DFT results

[PBEsol] Y4RuIr2 [R-3m], neutral Y-on-Ir antisite, 28-atom cell, from the pure elements: formation enthalpy = 3.7 eV
[r2SCAN] rhombohedral Bi1 Ga1 O3 (11-20) surface [R-3], 5.2 Å film: computed band gap E_g = 3.7 eV
[HSE06] tetragonal Au2 Hf2 In1 [P42/mnm]: electronic DOS in a window of about ±0.4 eV centered on the Fermi energy = 0.422 states/eV per atom
[PET-OMAD-S (machine-learned potential)] Hf3GaN [Cmcm], neutral Ga vacancy, 30-atom cell, from the pure elements: formation enthalpy = 2.6 eV
[rev-vdW-DF2] trigonal Cr1 Se8 Te3 [P-3m1]: electronic DOS in a window of about ±0.4 eV centered on the Fermi energy = 0.372 states/eV per atom, spin polarization around the Fermi energy = 49.17 %, G_H = 18.36 GPa, E_VRH = 46.93 GPa, c11 = 89.70 GPa, c12 = 28.73 GPa
[PBEsol] tetragonal Cu8 In1 [I4/mmm]: bulk modulus = 150 GPa
[AM05] Pd3Au3Ag [P63/m], (10-10) surface, 12.9 Å film: electronic DOS in a window of about ±0.2 eV centered on the Fermi energy = 0.637 states/eV per atom
[MACE-MPA-0 (machine-learned potential)] rhombohedral Nb4 W3 [R-3m]: lowest zone-center optical phonon frequency (negative if imaginary) = 120.5 1/cm